compound  symmetry  functional  magnetic moment [μB per atom]
Sr2CuFeO3S  P4/nmm  DFT (r2SCAN)  0.00